DFT results

When In$_{2}$Pd$_{8}$Zr (No. 12) is calculated with r²SCAN, the imaginary dielectric function ε$_{2}$ (interband only) at 3 eV is 15 and the imaginary dielectric function ε$_{2}$ (interband only) at 5 eV is 6.4.

We ran r²SCAN on ScPd8Cu2 (C2/m) and found that its imaginary dielectric function ε$_{2}$ (interband only) at 0.5 eV is 67, its imaginary dielectric function ε$_{2}$ (interband only) at 0.75 eV is 55, its imaginary dielectric function ε$_{2}$ (interband only) at 1 eV is 44, its imaginary dielectric function ε$_{2}$ (interband only) at 1.25 eV is 42, its imaginary dielectric function ε$_{2}$ (interband only) at 1.5 eV is 35 and its imaginary dielectric function ε$_{2}$ (interband only) at 2 eV is 24.

When Ra2PtScO6 (Fm-3m) is calculated with r²SCAN, the imaginary dielectric function ε$_{2}$ (interband only) at 0.5 eV is 2.8, the imaginary dielectric function ε$_{2}$ (interband only) at 0.75 eV is 0.80, the imaginary dielectric function ε$_{2}$ (interband only) at 1 eV is 1.5, the imaginary dielectric function ε$_{2}$ (interband only) at 1.25 eV is 1.8, the imaginary dielectric function ε$_{2}$ (interband only) at 1.5 eV is 3.6 and the imaginary dielectric function ε$_{2}$ (interband only) at 2 eV is 0.54.

When Al$_{4}$Ga$_{2}$IrLa (No. 123) is calculated with r²SCAN, the imaginary dielectric function ε$_{2}$ (interband only) at 3 eV is 14 and the imaginary dielectric function ε$_{2}$ (interband only) at 5 eV is 9.4.

When PtCu2Al6 (Immm) is calculated with r²SCAN, the imaginary dielectric function ε$_{2}$ (interband only) at 0.5 eV is 75, the imaginary dielectric function ε$_{2}$ (interband only) at 0.75 eV is 33, the imaginary dielectric function ε$_{2}$ (interband only) at 1 eV is 14, the imaginary dielectric function ε$_{2}$ (interband only) at 1.25 eV is 7.8, the imaginary dielectric function ε$_{2}$ (interband only) at 1.5 eV is 5.0 and the imaginary dielectric function ε$_{2}$ (interband only) at 2 eV is 3.2.

We ran r²SCAN on HfIrGa2 (Cmcm) and found that its imaginary dielectric function ε$_{2}$ (interband only) at 0.5 eV is 37, its imaginary dielectric function ε$_{2}$ (interband only) at 0.75 eV is 23, its imaginary dielectric function ε$_{2}$ (interband only) at 1 eV is 25, its imaginary dielectric function ε$_{2}$ (interband only) at 1.25 eV is 21, its imaginary dielectric function ε$_{2}$ (interband only) at 1.5 eV is 22 and its imaginary dielectric function ε$_{2}$ (interband only) at 2 eV is 20.

When Zn$_{2}$Pd$_{9}$Ta (No. 123) is calculated with r²SCAN, the imaginary dielectric function ε$_{2}$ (interband only) at 0.5 eV is 65, the imaginary dielectric function ε$_{2}$ (interband only) at 0.75 eV is 42, the imaginary dielectric function ε$_{2}$ (interband only) at 1 eV is 29, the imaginary dielectric function ε$_{2}$ (interband only) at 1.25 eV is 26, the imaginary dielectric function ε$_{2}$ (interband only) at 1.5 eV is 28 and the imaginary dielectric function ε$_{2}$ (interband only) at 2 eV is 41.

We ran r²SCAN on Al$_{4}$PdSr (No. 51) and found that its imaginary dielectric function ε$_{2}$ (interband only) at 0.5 eV is 19, its imaginary dielectric function ε$_{2}$ (interband only) at 0.75 eV is 20, its imaginary dielectric function ε$_{2}$ (interband only) at 1 eV is 27, its imaginary dielectric function ε$_{2}$ (interband only) at 1.25 eV is 32, its imaginary dielectric function ε$_{2}$ (interband only) at 1.5 eV is 35 and its imaginary dielectric function ε$_{2}$ (interband only) at 2 eV is 28.

We ran r²SCAN on Sc$_{6}$As$_{2}$P$_{3}$S (No. 12) and found that its imaginary dielectric function ε$_{2}$ (interband only) at 3 eV is 11 and its imaginary dielectric function ε$_{2}$ (interband only) at 5 eV is 8.8.

We ran r²SCAN on Pd$_{4}$Sr$_{3}$P$_{4}$ (No. 47) and found that its imaginary dielectric function ε$_{2}$ (interband only) at 0.5 eV is 42, its imaginary dielectric function ε$_{2}$ (interband only) at 0.75 eV is 21, its imaginary dielectric function ε$_{2}$ (interband only) at 1 eV is 16, its imaginary dielectric function ε$_{2}$ (interband only) at 1.25 eV is 14, its imaginary dielectric function ε$_{2}$ (interband only) at 1.5 eV is 11 and its imaginary dielectric function ε$_{2}$ (interband only) at 2 eV is 9.2.

We ran r²SCAN on Pd$_{5}$Si (No. 63) and found that its imaginary dielectric function ε$_{2}$ (interband only) at 0.5 eV is 99, its imaginary dielectric function ε$_{2}$ (interband only) at 0.75 eV is 55, its imaginary dielectric function ε$_{2}$ (interband only) at 1 eV is 43, its imaginary dielectric function ε$_{2}$ (interband only) at 1.25 eV is 33, its imaginary dielectric function ε$_{2}$ (interband only) at 1.5 eV is 25 and its imaginary dielectric function ε$_{2}$ (interband only) at 2 eV is 18.

We ran r²SCAN on RhMg$_{2}$Ge$_{2}$ (No. 127) and found that its imaginary dielectric function ε$_{2}$ (interband only) at 0.5 eV is 7.0, its imaginary dielectric function ε$_{2}$ (interband only) at 0.75 eV is 5.6, its imaginary dielectric function ε$_{2}$ (interband only) at 1 eV is 6.6, its imaginary dielectric function ε$_{2}$ (interband only) at 1.25 eV is 11, its imaginary dielectric function ε$_{2}$ (interband only) at 1.5 eV is 17 and its imaginary dielectric function ε$_{2}$ (interband only) at 2 eV is 16.